Calculations on a Xe(110) [Fm-3m]/BaSiO3(001) [P212121] stack with r²SCAN+rVV10 yield a work of separation of 0.148 J/m², a shortest distance across of 3.51 Å and an interface dipole of 0.0598 eV.

Calculations on an Ac2O3(0001) [P-3m1]/InP(111)B [F-43m] stack with r²SCAN+rVV10 yield a work of separation of 0.804 J/m², a shortest distance across of 2.24 Å and an interface dipole of -1.51 eV.

Calculations on a WN(0001) [P-6m2]/ZrO2(210) [Pca21] stack with r²SCAN+rVV10 (remark: this method failed a lab check: work of separation) yield a work of separation of 2.29 J/m².

Calculations on a KLuS2(0001) [R-3m]/CaMg2N2(0001) [P-3m1] stack with r²SCAN+rVV10 yield a work of separation of 0.173 J/m², a shortest distance across of 3.01 Å and an interface dipole of -0.785 eV.

Calculations on a Ba(110)/WC-terminated W2C(110) stack with r²SCAN+rVV10 yield a work of separation of 2.43 J/m², a work of adhesion (at most twice the metal's surface energy) of 0.798 J/m², a contact angle of 0 degrees and a spacing of 1.88 Å.

With r²SCAN+rVV10, we obtain for Fm-3m Ir(111) on Im-3m Nb(111) a work of separation of 4.96 J/m², a shortest distance across of 2.50 Å and a contact potential of 1.72 eV.

With r²SCAN+rVV10, we obtain for a Ge(110) [Fd-3m]/ZnSnP2(110) [I-42d] stack a work of separation of 2.19 J/m², a shortest distance across of 2.35 Å and an interface dipole of 0.0143 eV.

Calculations on Pm-3m VIr3(110) on Pnma LaCrO3(001) with r²SCAN+rVV10 (remark: this method failed a lab check: work of separation) yield a work of separation of 2.77 J/m².

With r²SCAN+rVV10, we obtain for a Cu(001)/Ca-terminated CaSnO3(010) stack (remark: this method failed a lab check: a work of adhesion's change between two substrates) a work of separation of 1.04 J/m², a work of adhesion (at most twice the metal's surface energy) of 1.04 J/m² and a contact angle of 119 degrees.

Calculations on I41/amd BaCu2O2(100) on P63mc ZnO(11-20) with r²SCAN+rVV10 yield a work of separation of 1.56 J/m², a shortest distance across of 1.86 Å and an interface dipole of -1.84 eV.

Calculations on P63/mmc Mg(0001) on Fm-3m La(111), fit 3 with r²SCAN+rVV10 yield a work of separation of 1.56 J/m², a shortest distance across of 3.32 Å and a contact potential of 0.488 eV.

Calculations on a MoO3(100) [Pnma]/V2O5(001) [P21/m] stack with r²SCAN+rVV10 yield a work of separation of 0.178 J/m², a shortest distance across of 2.59 Å and an interface dipole of 0.0642 eV.

With r²SCAN+rVV10, we obtain for Fm-3m Cu(111) on Cmcm BaPdS2(010) (remark: this method failed a lab check: work of separation) a work of separation of 0.964 J/m².

With r²SCAN+rVV10, we obtain for an AuSn4(010) [Ccce]/Cu15Si4(100) [I-43d] stack a work of separation of 1.75 J/m², a shortest distance across of 2.58 Å and a contact potential of -0.243 eV.

With r²SCAN+rVV10, we obtain for a NbN(100) [Fm-3m]/Te4O9(0001) [R-3] stack (remark: this method failed a lab check: work of separation) a work of separation of 1.73 J/m².

With r²SCAN+rVV10, we obtain for P63/mmc V2AlC(0001) on Fm-3m Cu(100), fit 4 a work of separation of 4.42 J/m², a shortest distance across of 2.47 Å and a contact potential of 0.247 eV.